In4P3As (space group P3m1)
functional: r2SCAN
volume: 26.4 Å³ per atom

MgZn3S2Te2 (space group Pm)
functional: SevenNet-0 (machine-learned potential)
bulk modulus: 48 GPa

β-W-type InNb<sub>3</sub>
functional: M06-SX
density of states within about 0.4 eV of the Fermi level: 0.904 states/eV per atom

orthorhombic AuNbS<sub>3</sub> (space group Cmcm), neutral vacancy on the Au sublattice, periodic cell with 30 atoms
functional: PBEsol
density of states within about 0.4 eV of the Fermi level: 0.265 states/eV per atom

HfSeTi<sub>2</sub>, (110)-oriented film, about 10 Å thick, orientation given in the ordered crystal's axes, with manganese in place of the outermost titanium
functional: r2SCAN
remark: doubtful
density of states within about 0.2 eV of the Fermi level: 0.552 states/eV per atom
spin polarisation near the Fermi level: 4.85 %
largest spin moment on one atom: 4.011 μB

La2Ir4InGa3 (space group P-4m2)
functional: r2SCAN+SOC
density of states within about 0.4 eV of the Fermi level: 0.466 states/eV per atom

La3IrPt2 (space group C2/m), Ag substituting for Pt (site 2 of 2), 1 in 12
functional: r2SCAN
lattice constant a: 13.94 Å
lattice constant b: 4.605 Å
lattice constant c: 9.835 Å
mean distance from the doped site to its 8 nearest neighbours: 3.041 Å
change in volume per atom: 0.687 %

(10-10)-oriented hexagonal Ni<sub>2</sub>Ti surface (space group P6<sub>3</sub>/mmc), 12.2 Å thin film
functional: r2SCAN
work function: 4.16 eV

BrHHfS, In incorporated on the Hf sublattice in a sheet, 1 of 9 replaced
functional: LDA
remark: doubtful
net spin moment of the cell: 0.478 μB
largest spin moment on one atom: 0.029 μB

(100)-oriented orthorhombic BiIrS surface (space group Pca2<sub>1</sub>), 12.3 Å thin film
functional: r2SCAN+rVV10+SOC
ionization energy: 4.65 eV

orthorhombic Nb<sub>2</sub>Pd (space group Fmmm), Ti incorporated on the Nb sublattice, 1 of 18 replaced
functional: r2SCAN
substitution energy: -0.09 eV

orthorhombic Al<sub>2</sub>Ca<sub>2</sub>O<sub>5</sub> (space group Ima2)
functional: WC
calculated widest gap near the Fermi level: 3.643 eV
calculated gap between filled and empty levels: 3.643 eV

tetragonal Cu<sub>3</sub>TaZn<sub>2</sub> (space group P4/mmm), neutral antisite Zn on the Cu sublattice (14-fold site), periodic cell with 24 atoms
functional: PBEsol
density of states within about 0.4 eV of the Fermi level: 0.387 states/eV per atom

GeRu<sub>2</sub>Ta, (100)-oriented film, ~8 Å thick, indexed on the ordered crystal's axes
functional: r2SCAN
density of states within about 0.2 eV of the Fermi level: 0.809 states/eV per atom

ZrGe2Si3N8 (space group Cc), neutral Si-on-Ge antisite (site 2 of 2), 28-atom cell
functional: HSE06
calculated widest gap near the Fermi level: 4.447 eV
calculated gap between filled and empty levels: 4.447 eV

hexagonal AlC<sub>2</sub>SiTi<sub>4</sub> (space group P-6m2), neutral interstitial C, 32-atom simulation cell, with respect to the elemental phases
functional: HSE06
remark: doubtful: it includes the strain energy of another functional's geometry
formation energy: 1.54 eV